DFT results

Task: estimate the RPBE on r²SCAN+rVV10 geometries result for one Zr atom on free-standing graphene with a four-atom hole (one C and its three neighbours) (remark: not checked against measurements; leaving the opening costs more).
Answer: barrier to pass through the sheet from where it lands 0.32 eV

Q: What does RPBE on rev-vdW-DF2 geometries give for single Ni atom on free-standing monolayer 1H-TaS2 with a single Ta vacancy (remark: not checked against measurements; leaving the opening costs more)?
A: The barrier to pass through the sheet from where it lands is 0.17 eV and the barrier to pass through the sheet from its deepest site is 0.38 eV.

Task: estimate the rev-vdW-DF2 on r²SCAN+rVV10 geometries result for one Zr atom on free-standing monolayer 1H-MoS2 with two neighbouring S vacancies in the upper face (remark: not checked against measurements).
Answer: barrier to pass through the sheet from where it lands (from above) 4.02 eV and barrier to pass through the sheet from where it lands (from below) 0.99 eV

Q: What does RPBE on r²SCAN+rVV10 geometries give for one Na atom on free-standing monolayer 1T-PtSe2 with one Pt vacancy (remark: not checked against measurements)?
A: The barrier to pass through the sheet from where it lands (from above) is 0.66 eV and the barrier to pass through the sheet from where it lands (from below) is 0.65 eV.

Q: What does HSE06+rVV10 on r²SCAN+rVV10 geometries give for lone ruthenium atom on a free-standing one-layer 1T-HfSe2 membrane with one missing Se atom in the top face (remark: not checked against measurements; may not be converged; a trap on the path costs more to leave; assumes that the spin changes freely)?
A: The barrier to pass through the sheet from where it lands (from above) is 0.92 eV and the barrier to pass through the sheet from where it lands (from below) is 1.28 eV.

Task: estimate the HSE06+rVV10 on r²SCAN+rVV10 geometries result for one K atom on substrate-free monolayer 1H-MoS2 with a Mo-centred vacancy complex that includes all six S neighbours, three from each face (remark: not checked against measurements; the empty opening is metastable).
Answer: barrier to pass through the sheet from where it lands 1.34 eV

Q: What does rev-vdW-DF2 on r²SCAN+rVV10 geometries give for single Sn atom on freestanding pristine monolayer MoSe2 in the 1H phase (remark: not checked against measurements; assumes that the spin changes freely)?
A: The barrier to pass through the sheet from where it lands is 4.24 eV.

Q: What does rev-vdW-DF2 on r²SCAN+rVV10 geometries give for 1T-HfSe2 monolayer, free-standing, with adjacent upper-face and lower-face Se vacancies at minimum separation and one Pd atom (remark: not checked against measurements; the empty opening is metastable; leaving the opening costs more)?
A: The barrier to pass through the sheet from where it lands is 0.90 eV.